Calculated properties

We ran r²SCAN+rVV10 on Hf₂BBi [P6₃/mmc] and found that its density is 12.61 g/cm³, its energy above competing phases is -14 meV/atom, its cohesive energy is 6.14 eV/atom and its states at Fermi level is 0.47 per eV per atom.
When the (01-18) surface of CoO2H [R-3m] (no spin) is calculated with r²SCAN, the surface energy is 1.21 J/m².
When SrCaPb [Pnma] is calculated with HSE06+D3, the calculated least direct gap is 0.53 eV, the calculated band gap with spin-orbit coupling is 0.34 eV, the density is 5.53 g/cm³ and the energy above competing phases is -33 meV/atom.
When InZr₄N₃ [P6₃/mmc] is calculated with GGA-PBEsol, the net magnetic moment is 0.00 μB per atom.
When an Al interstitial (Alᵢ) in Ag₂CuPSe₄ [I4̄] is calculated with a hydrogen-like model (on r²SCAN's band mass) (remark: a hydrogen-like estimate), the defect's donor level by HSE06, below the conduction-band bottom is 0.01 eV.
We ran r²SCAN on the (113̄) surface of Re₂Fe₃Al₄ [C2/m] and found that its surface energy is 2.01 J/m².
When Tb2NiSi [Amm2] is calculated with r²SCAN, the volume is 21.4 Å³ per atom.
We ran r²SCAN on LiNd₂Si₂ [P4/mbm] (remark: 4f moments left out) and found that its largest atomic moment is 0.10 μB, its magnetisation is 0.08 T and its size of the spin polarisation at Fermi level is 32 %.